[HSE06 on r²SCAN+rVV10 geometries] substrate-free Hf0.5Zr0.5O2 film with a thickness of 6 cation layers, cut parallel to the (010) plane of the polar Pca21 crystal, polarization along the c axis, alternating Hf/Zr layers, coverage of 2 NH3 per 27 Å² on each surface (remark: not checked against measurements; the bare film is only metastable; sensitive to the arrangement of H): Δ(E_vac − E_VBM) relative to the bare film (bulk VBM, mean of the two faces) = -3.28 eV
[r²SCAN+rVV10] substrate-free ZrO2 film with a thickness of 6 cation layers, cut parallel to the (100) plane of the polar Pca21 crystal, top and bottom surfaces each with 1 adsorbed NH3 per 26 Å² cell, polar direction c (remark: not checked against measurements; the bare film is only metastable; sensitive to the arrangement of H): Δ(E_vac − E_VBM) relative to the bare film (bulk VBM, mean of the two faces) = -1.09 eV